Relaxed structures from a DFT study of a kink in the A step (close-packed, with a square microfacet) on the (111) surface of Ni (Fm-3m); unreconstructed, from the vicinal (659) surface with kinks 8.6 Å apart and terraces 8.1 Å wide

They can include metastable forms, forms that only their symmetry keeps from distorting, and reference structures, such as a clean host or a free molecule. Many lattices were held, and may come from another functional.

A slab (83 Ni atoms, net moment 53.6 μB), relaxed in PBEsol:
83
Lattice="8.8267 0 0 0.679 8.0909 0 0 0 23.9" pbc="T T F"
Ni 2.346 0.987 6.131
Ni 8.832 1.552 6.262
Ni 6.469 2.103 6.4
Ni 4.076 2.634 6.511
Ni 1.697 3.217 6.63
Ni 8.142 3.78 6.767
Ni 5.763 4.332 6.902
Ni 3.39 4.898 7.038
Ni 1.016 5.471 7.18
Ni 7.47 6.035 7.32
Ni 5.095 6.595 7.444
Ni 2.718 7.169 7.55
Ni 9.163 7.743 7.689
Ni 6.114 0.211 7.836
Ni 3.767 0.768 7.995
Ni 1.364 1.351 8.204
Ni 7.802 1.923 8.352
Ni 5.428 2.492 8.488
Ni 3.058 3.073 8.63
Ni 0.677 3.655 8.773
Ni 7.124 4.222 8.913
Ni 4.749 4.791 9.047
Ni 2.374 5.365 9.186
Ni 8.82 5.934 9.326
Ni 6.439 6.504 9.466
Ni 4.066 7.072 9.609
Ni 1.691 7.634 9.761
Ni 7.466 0.109 9.907
Ni 5.093 0.681 10.055
Ni 2.723 1.251 10.212
Ni 0.344 1.825 10.362
Ni 6.792 2.391 10.512
Ni 4.419 2.96 10.651
Ni 2.041 3.531 10.793
Ni 8.484 4.099 10.939
Ni 6.104 4.672 11.078
Ni 3.733 5.244 11.215
Ni 1.354 5.813 11.355
Ni 7.799 6.381 11.505
Ni 5.424 6.956 11.651
Ni 3.052 7.523 11.798
Ni 0 0 11.95
Ni 6.453 0.568 12.102
Ni 4.082 1.135 12.249
Ni 1.706 1.71 12.395
Ni 8.152 2.278 12.545
Ni 5.773 2.847 12.685
Ni 3.402 3.419 12.822
Ni 1.021 3.992 12.961
Ni 7.465 4.56 13.107
Ni 5.086 5.131 13.249
Ni 2.713 5.7 13.388
Ni 9.162 6.266 13.538
Ni 6.783 6.84 13.688
Ni 4.413 7.41 13.845
Ni 2.04 7.982 13.993
Ni 7.815 0.457 14.139
Ni 5.439 1.019 14.291
Ni 3.067 1.587 14.434
Ni 0.686 2.157 14.574
Ni 7.132 2.726 14.714
Ni 4.757 3.3 14.853
Ni 2.382 3.869 14.987
Ni 8.828 4.436 15.127
Ni 6.448 5.018 15.27
Ni 4.078 5.599 15.412
Ni 1.704 6.168 15.548
Ni 8.142 6.74 15.696
Ni 5.739 7.323 15.905
Ni 3.392 7.879 16.064
Ni 0.343 0.348 16.211
Ni 6.787 0.922 16.35
Ni 4.41 1.495 16.456
Ni 2.036 2.056 16.58
Ni 8.49 2.62 16.72
Ni 6.115 3.193 16.862
Ni 3.743 3.759 16.998
Ni 1.363 4.311 17.133
Ni 7.808 4.874 17.27
Ni 5.43 5.457 17.389
Ni 3.036 5.988 17.5
Ni 0.673 6.539 17.638
Ni 7.16 7.104 17.769

A slab (63 Ni atoms, net moment 41.3 μB), relaxed in PBEsol:
63
Lattice="8.8267 0 0 0.679 8.0909 0 0 0 21" pbc="T T F"
Ni 5.063 6.681 6.131
Ni 2.727 7.245 6.257
Ni 9.186 7.799 6.388
Ni 6.107 0.243 6.512
Ni 3.733 0.823 6.632
Ni 1.355 1.383 6.773
Ni 7.804 1.933 6.908
Ni 5.431 2.505 7.048
Ni 3.056 3.073 7.194
Ni 0.685 3.64 7.331
Ni 7.139 4.199 7.455
Ni 4.762 4.771 7.553
Ni 2.382 5.344 7.689
Ni 8.835 5.909 7.824
Ni 6.483 6.461 7.994
Ni 4.077 7.046 8.199
Ni 1.69 7.621 8.343
Ni 7.467 0.099 8.479
Ni 5.091 0.681 8.63
Ni 2.708 1.26 8.782
Ni 0.333 1.834 8.921
Ni 6.791 2.401 9.061
Ni 4.413 2.97 9.202
Ni 2.037 3.54 9.346
Ni 8.487 4.113 9.478
Ni 6.105 4.677 9.618
Ni 3.734 5.239 9.763
Ni 1.361 5.808 9.898
Ni 7.814 6.378 10.043
Ni 5.436 6.952 10.204
Ni 3.054 7.52 10.354
Ni 0 0 10.5
Ni 6.452 0.571 10.646
Ni 4.07 1.139 10.796
Ni 1.691 1.713 10.957
Ni 8.145 2.283 11.102
Ni 5.771 2.852 11.237
Ni 3.401 3.414 11.382
Ni 1.019 3.977 11.522
Ni 7.469 4.55 11.654
Ni 5.093 5.121 11.798
Ni 2.715 5.69 11.939
Ni 9.172 6.257 12.079
Ni 6.797 6.831 12.218
Ni 4.415 7.41 12.37
Ni 2.039 7.992 12.521
Ni 7.816 0.47 12.657
Ni 5.429 1.045 12.801
Ni 3.023 1.63 13.006
Ni 0.67 2.182 13.176
Ni 7.124 2.747 13.311
Ni 4.744 3.32 13.447
Ni 2.367 3.892 13.545
Ni 8.82 4.451 13.669
Ni 6.45 5.018 13.806
Ni 4.074 5.586 13.952
Ni 1.701 6.158 14.092
Ni 8.15 6.708 14.227
Ni 5.772 7.267 14.368
Ni 3.398 7.848 14.488
Ni 0.32 0.292 14.612
Ni 6.779 0.846 14.743
Ni 4.443 1.41 14.869
